{"compound": "tetragonal RhZr₂", "space_group": "I4/mcm", "method": "GGA-PBE", "net magnetic moment μ [μB/atom]": 0.00}
{"compound": "monoclinic MnO₅V₂", "space_group": "Cc", "method": "r2SCAN+U", "mass per unit volume [g cm⁻³]": 4.68, "E_hull (compound itself excluded from the hull) [meV atom⁻¹]": 37}
{"compound": "Cs2ScTa3O10", "space_group": "Cm", "method": "r²SCAN", "net magnetic moment μ [μB/atom]": 0.00}
{"compound": "orthorhombic CeRh₂Si", "space_group": "Cmcm", "method": "r²SCAN", "mass per unit volume [g cm⁻³]": 8.51, "E_hull (compound itself excluded from the hull) [meV atom⁻¹]": -28, "E_coh [eV atom⁻¹]": 5.94, "density of states at the Fermi level [per eV per atom]": 0.99}
{"compound": "triclinic C₅H₂NBrCl₄", "space_group": "P1", "system": "spin-restricted", "method": "r2SCAN+D4", "volume per atom [Å³ per atom]": 18.8}
{"compound": "orthorhombic As₂GaK₂Li", "space_group": "Ibam", "method": "rev-vdW-DF2", "mass per unit volume [g cm⁻³]": 3.38, "E_hull (compound itself excluded from the hull) [meV atom⁻¹]": 13}
{"compound": "tetragonal AuCa₃Tl", "space_group": "I4mm", "method": "r²SCAN", "heat of formation [eV atom⁻¹]": -0.55}
{"compound": "tetragonal AlHMnNi₆", "space_group": "P4mm", "method": "r²SCAN", "remark": "the magnetic order is undecided", "highest magnetic moment on any atom [μB]": 3.65, "μ_0M_s [T]": 0.72, "magnitude of the spin polarisation P at the Fermi energy [%]": 19, "min(E_non-FM) − E_FM [meV per magnetic atom]": 0.0}
{"compound": "tetragonal F₁₂Li₃Mn₂Ni", "space_group": "I4₁md", "method": "r2SCAN+U", "largest altermagnetic splitting between spin-up and spin-down bands [eV]": 0.30, "avg. altermagnetic splitting ΔE_avg [eV]": 0.117, "energy gain of the most stable altermagnetic configuration over the lowest non-altermagnetic one [meV per magnetic atom]": 0.3}
{"compound": "tetragonal Co₂Sc₂Sn", "space_group": "P4/mbm", "method": "r²SCAN", "shear modulus of elasticity [GPa]": 50, "modulus of elasticity in tension [GPa]": 129}
{"compound": "tetragonal HgMn₂O₄", "space_group": "I4₁/amd", "method": "r2SCAN+U", "volume per atom [Å³ per atom]": 12.3}
{"compound": "cubic CeRh₃", "space_group": "Pm3̄m", "method": "GGA-PBE", "shear modulus of elasticity [GPa]": 72.1, "modulus of elasticity in tension [GPa]": 190}
{"compound": "orthorhombic TlNO₂ (thallous nitrite)", "space_group": "Cmc2₁", "method": "G0W0@r2SCAN (with r2SCAN's spin-orbit coupling added)", "computed min. direct gap (G0W0, incl. SOC) [eV]": 4.74, "computed G0W0+SOC direct–fundamental gap difference [eV]": 0.07}
{"compound": "TaFe4As2", "space_group": "P42/mnm", "method": "r²SCAN", "heat of formation [eV atom⁻¹]": -0.03}
{"compound": "KNdSiS4", "space_group": "P21", "method": "HSE", "remark": "4f levels left out", "computed bandgap energy [eV]": 3.65}
{"compound": "orthorhombic HfO₃Rb₂", "space_group": "Cmcm", "method": "HSE", "computed bandgap energy [eV]": 5.05}
{"compound": "tetragonal Cs₂NiO₂", "space_group": "I4/mmm", "method": "r2SCAN+rVV10", "highest magnetic moment on any atom [μB]": 1.26, "μ_0M_s [T]": 0.00, "min(E_non-FM) − E_FM [meV per magnetic atom]": -5}
{"compound": "cubic Cl₆CsRbTc₂", "space_group": "Fm3̄m", "method": "r²SCAN", "net magnetic moment μ [μB/atom]": 0.00}
{"compound": "Ac3Cu3As4", "space_group": "C2/m", "method": "r2SCAN+rVV10", "net magnetic moment μ [μB/atom]": 0.00}
{"compound": "tetragonal Co₂CuInTe₄", "space_group": "I4̄2m", "method": "r²SCAN", "net magnetic moment μ [μB/atom]": 0.00}
{"compound": "cubic AlLiPd₂", "space_group": "Fm3̄m", "method": "r²SCAN", "volume per atom [Å³ per atom]": 13.4}
{"compound": "monoclinic Cs₃HoO₃", "space_group": "C2/m", "method": "HSE", "remark": "4f levels left out", "computed smallest direct gap [eV]": 3.67}
{"compound": "tetragonal TlGaSe₂ (thallium gallium selenide)", "space_group": "I4̄m2", "method": "HSEsol", "computed smallest direct gap [eV]": 1.70, "mass per unit volume [g cm⁻³]": 7.08, "measured": "TlGaSe2 (C2/c): density = 6.34 g/cm³ (single crystal, 293 K)"}
{"compound": "NaInS2", "space_group": "R-3m", "method": "r2SCAN+rVV10", "heat of formation [eV atom⁻¹]": -1.12}